Calculated properties

insertion reaction MoO₂Cl₂ + GeH₂ → MoO₂(GeH₂Cl)Cl in the gas phase / transition-state theory with Eckart tunneling on PBE0-D3(BJ)//ωB97X-D3(BJ) (remark: the same calculation in ωB97M-V missed its lab check on rates; in ωB97M-V at 300 °C it's limited by collisions, so only an upper bound; overstated, as the saddle lies below the reactants; may be far slower at low pressure) / log10 k at 100 °C (high-pressure limit, k in cm³ molecule⁻¹ s⁻¹) -9.5 / log10 k at 200 °C (high-pressure limit, k in cm³ molecule⁻¹ s⁻¹) -9.5 / log10 k at 300 °C (high-pressure limit, k in cm³ molecule⁻¹ s⁻¹) -9.4 / log10 k at 400 °C (high-pressure limit, k in cm³ molecule⁻¹ s⁻¹) -9.4
gas-phase protolysis WH(CH3O)Cp2 + CH3OH → W(CH3O)2Cp2 + H2 / transition-state theory with Eckart tunneling on r2SCAN-D4//ωB97X-D3(BJ) (remark: the same calculation in ωB97M-V missed its lab check on rates) / log10 k at 100 °C (high-pressure limit, k in cm³ molecule⁻¹ s⁻¹) -38.6 / log10 k at 200 °C (high-pressure limit, k in cm³ molecule⁻¹ s⁻¹) -33.4 / log10 k at 300 °C (high-pressure limit, k in cm³ molecule⁻¹ s⁻¹) -30.0 / log10 k at 400 °C (high-pressure limit, k in cm³ molecule⁻¹ s⁻¹) -27.5
the gas-phase abstraction IrH(PF3)4 + H → Ir(PF3)4 + H2 / transition-state theory with Eckart tunneling on PW6B95-D3(BJ)//ωB97X-D3(BJ) (remark: not checked against measurements; strong spin-orbit coupling is left out) / log10 k at 100 °C (high-pressure limit, k in cm³ molecule⁻¹ s⁻¹) -11.0 / log10 k at 200 °C (high-pressure limit, k in cm³ molecule⁻¹ s⁻¹) -10.9 / log10 k at 300 °C (high-pressure limit, k in cm³ molecule⁻¹ s⁻¹) -10.8 / log10 k at 400 °C (high-pressure limit, k in cm³ molecule⁻¹ s⁻¹) -10.7
homogeneous gas-phase protolytic reaction between AlCl₂F and HF producing AlClF₂ and HCl / transition-state theory with Eckart tunneling on ωB97M-V//ωB97X-D3(BJ) (remark: this method missed its lab check on rates; in ωB97M-V at 300 °C it's limited by collisions, so only an upper bound; overstated, as the saddle lies below the reactants) / log10 k at 100 °C (high-pressure limit, k in cm³ molecule⁻¹ s⁻¹) -9.3 / log10 k at 200 °C (high-pressure limit, k in cm³ molecule⁻¹ s⁻¹) -9.3 / log10 k at 300 °C (high-pressure limit, k in cm³ molecule⁻¹ s⁻¹) -9.5 / log10 k at 400 °C (high-pressure limit, k in cm³ molecule⁻¹ s⁻¹) -9.8
gas-phase abstraction Rh(acac)(cod) + CH3 → Rh(cyclo[CH2CH2CHCHCH2CHCHCH])(acac) + CH4, acac: acetylacetonate, cod: 1,5-cyclooctadiene / transition-state theory with Eckart tunneling on PW6B95-D3(BJ)//ωB97X-D3(BJ) (remark: not checked against measurements) / log10 k at 100 °C (high-pressure limit, k in cm³ molecule⁻¹ s⁻¹) -15.8 / log10 k at 200 °C (high-pressure limit, k in cm³ molecule⁻¹ s⁻¹) -15.3 / log10 k at 300 °C (high-pressure limit, k in cm³ molecule⁻¹ s⁻¹) -14.9 / log10 k at 400 °C (high-pressure limit, k in cm³ molecule⁻¹ s⁻¹) -14.6
the gas-phase ligand exchange SiH2I2 + Al(N(CH3)2)3 → SiHI2N(CH3)2 + AlH(N(CH3)2)2 / transition-state theory with Eckart tunneling on ωB97M-V//ωB97X-D3(BJ) (remark: not checked against measurements; part of the path wasn't followed, so the barrier may be higher; a far lower saddle may exist; overstated, as the saddle lies below the reactants) / log10 k at 100 °C (high-pressure limit, k in cm³ molecule⁻¹ s⁻¹) -15.0 / log10 k at 200 °C (high-pressure limit, k in cm³ molecule⁻¹ s⁻¹) -15.2 / log10 k at 300 °C (high-pressure limit, k in cm³ molecule⁻¹ s⁻¹) -15.3 / log10 k at 400 °C (high-pressure limit, k in cm³ molecule⁻¹ s⁻¹) -15.3
the gas-phase abstraction Al(CH3)3 + CF3 → Al(CH2)(CH3)2 + CHF3 / transition-state theory with Eckart tunneling on CCSD(T)//ωB97X-D3(BJ) (remark: this method's rates of abstraction were about tenfold off measurements) / log10 k at 100 °C (high-pressure limit, k in cm³ molecule⁻¹ s⁻¹) -18.2 / log10 k at 200 °C (high-pressure limit, k in cm³ molecule⁻¹ s⁻¹) -17.5 / log10 k at 300 °C (high-pressure limit, k in cm³ molecule⁻¹ s⁻¹) -16.9 / log10 k at 400 °C (high-pressure limit, k in cm³ molecule⁻¹ s⁻¹) -16.5
gas-phase reaction SiCl(CH3)3 + SiH3NHSiH3 → Si(CH3)3(N(SiH3)2) + HCl, second reactant: a molecular model of an imide bridge; surface modeled: silicon nitride / transition-state theory with Eckart tunneling on r2SCAN-D4//ωB97X-D3(BJ) (remark: not checked against measurements) / log10 k at 100 °C (high-pressure limit, k in cm³ molecule⁻¹ s⁻¹) -33.3
the gas-phase protolysis Ru(acac)2(CO)2 + N2H4 → Ru(NH2NH)(acac)(CO)2 + Hacac, Hacac: acetylacetone (enol), acac: acetylacetonate / transition-state theory with Eckart tunneling on r2SCAN-D4//ωB97X-D3(BJ) (remark: the same calculation in ωB97M-V missed its lab check on rates) / log10 k at 100 °C (high-pressure limit, k in cm³ molecule⁻¹ s⁻¹) -26.2 / log10 k at 200 °C (high-pressure limit, k in cm³ molecule⁻¹ s⁻¹) -23.7 / log10 k at 300 °C (high-pressure limit, k in cm³ molecule⁻¹ s⁻¹) -22.1 / log10 k at 400 °C (high-pressure limit, k in cm³ molecule⁻¹ s⁻¹) -20.9
gas-phase CH₃OH oxidative addition at (acac)Rh(COD) forming (acac)RhH(CH₃O)(COD), acac: acetylacetonate, cod: 1,5-cyclooctadiene / transition-state theory with Eckart tunneling on PBE0-D3(BJ)//ωB97X-D3(BJ) (remark: the same calculation in ωB97M-V missed its lab check on rates; may be far slower at low pressure) / log10 k at 100 °C (high-pressure limit, k in cm³ molecule⁻¹ s⁻¹) -37.4 / log10 k at 200 °C (high-pressure limit, k in cm³ molecule⁻¹ s⁻¹) -32.6 / log10 k at 300 °C (high-pressure limit, k in cm³ molecule⁻¹ s⁻¹) -29.5 / log10 k at 400 °C (high-pressure limit, k in cm³ molecule⁻¹ s⁻¹) -27.3
the gas-phase protolysis Cu(P(CH3)3)(acac) + HCl → Cu(P(CH3)3)Cl + Hacac, Hacac: acetylacetone (enol), acac: acetylacetonate / transition-state theory with Eckart tunneling on ωB97M-V//ωB97X-D3(BJ) (remark: this method missed its lab check on rates; overstated, as the saddle lies below the reactants) / log10 k at 100 °C (high-pressure limit, k in cm³ molecule⁻¹ s⁻¹) -10.0 / log10 k at 200 °C (high-pressure limit, k in cm³ molecule⁻¹ s⁻¹) -10.8 / log10 k at 300 °C (high-pressure limit, k in cm³ molecule⁻¹ s⁻¹) -11.3 / log10 k at 400 °C (high-pressure limit, k in cm³ molecule⁻¹ s⁻¹) -11.7
abstraction Zn(C₂H₅)₂(g) + NH₂(g) → Zn(C₂H₄)(C₂H₅)(g) + NH₃(g) / transition-state theory with Eckart tunneling on CCSD(T)//ωB97X-D3(BJ) (remark: this method's rates of abstraction were about tenfold off measurements; overstated, as the saddle lies below the reactants; its basis overbinds saddles with such heavy atoms, so the barrier is probably too low) / log10 k at 100 °C (high-pressure limit, k in cm³ molecule⁻¹ s⁻¹) -11.4 / log10 k at 200 °C (high-pressure limit, k in cm³ molecule⁻¹ s⁻¹) -11.8 / log10 k at 300 °C (high-pressure limit, k in cm³ molecule⁻¹ s⁻¹) -12.1 / log10 k at 400 °C (high-pressure limit, k in cm³ molecule⁻¹ s⁻¹) -12.2
the gas-phase protolysis WBr5 + HN(CH3)2 → W(N(CH3)2)Br4 + HBr / transition-state theory with Eckart tunneling on PBE0-D3(BJ)//ωB97X-D3(BJ) (remark: the same calculation in ωB97M-V missed its lab check on rates; strong spin-orbit coupling is left out) / log10 k at 100 °C (high-pressure limit, k in cm³ molecule⁻¹ s⁻¹) -18.0 / log10 k at 200 °C (high-pressure limit, k in cm³ molecule⁻¹ s⁻¹) -17.4 / log10 k at 300 °C (high-pressure limit, k in cm³ molecule⁻¹ s⁻¹) -16.9 / log10 k at 400 °C (high-pressure limit, k in cm³ molecule⁻¹ s⁻¹) -16.6
vapor-phase ligand metathesis of RhH(CO)₄ with Ga(CH₃)₃ giving Rh(CH₃)(CO)₄ and GaH(CH₃)₂ / transition-state theory with Eckart tunneling on PBE0-D3(BJ)//ωB97X-D3(BJ) (remark: not checked against measurements; a far lower saddle may exist) / log10 k at 100 °C (high-pressure limit, k in cm³ molecule⁻¹ s⁻¹) -39.9 / log10 k at 200 °C (high-pressure limit, k in cm³ molecule⁻¹ s⁻¹) -34.6 / log10 k at 300 °C (high-pressure limit, k in cm³ molecule⁻¹ s⁻¹) -31.2 / log10 k at 400 °C (high-pressure limit, k in cm³ molecule⁻¹ s⁻¹) -28.7
homogeneous gas-phase protolytic reaction between SiF₂(OH)₂ and H₂O producing SiF(OH)₃ and HF / transition-state theory with Eckart tunneling on CCSD(T)//ωB97X-D3(BJ) (remark: the same calculation in ωB97M-V missed its lab check on rates) / log10 k at 100 °C (high-pressure limit, k in cm³ molecule⁻¹ s⁻¹) -29.0 / log10 k at 200 °C (high-pressure limit, k in cm³ molecule⁻¹ s⁻¹) -26.0 / log10 k at 300 °C (high-pressure limit, k in cm³ molecule⁻¹ s⁻¹) -24.0 / log10 k at 400 °C (high-pressure limit, k in cm³ molecule⁻¹ s⁻¹) -22.6
gas-phase abstraction Rh(MeCp)(chd) + Cl → Rh(cyclo[CH2CHCHCHCHCH])(MeCp) + HCl, chd: 1,3-cyclohexadiene / transition-state theory with Eckart tunneling on ωB97M-V//ωB97X-D3(BJ) (remark: not checked against measurements; in ωB97M-V at 300 °C it's limited by collisions, so only an upper bound; overstated, as the saddle lies below the reactants) / log10 k at 100 °C (high-pressure limit, k in cm³ molecule⁻¹ s⁻¹) -9.4 / log10 k at 200 °C (high-pressure limit, k in cm³ molecule⁻¹ s⁻¹) -9.4 / log10 k at 300 °C (high-pressure limit, k in cm³ molecule⁻¹ s⁻¹) -9.3 / log10 k at 400 °C (high-pressure limit, k in cm³ molecule⁻¹ s⁻¹) -9.3